First-principles data

At the r²SCAN+rVV10 level, In2CoCuSe5 in #147 shows an average volume per atom of 24.0 Å³/atom.
According to r²SCAN, Ga11In2N8 in #160 (no spin) has an average volume per atom of 14.1 Å³/atom.
At the r²SCANh level, Ti2ON2 in #12 shows an average volume per atom of 10.8 Å³/atom.
According to r²SCAN, W6Ti14N21 in #162 (no spin) has an average volume per atom of 9.8 Å³/atom.
According to r²SCAN, Mn6AlSi in P4/mmm has an average volume per atom of 12.7 Å³/atom.
At the r²SCAN+U+rVV10 level, Mg2MnSnO6 in R3 shows an average volume per atom of 10.4 Å³/atom.
According to r²SCAN+rVV10, Cr2Ni2Se5 in #143 has an average volume per atom of 18.2 Å³/atom.
According to r²SCAN+rVV10, HfCrO5 in #12 has an average volume per atom of 12.5 Å³/atom.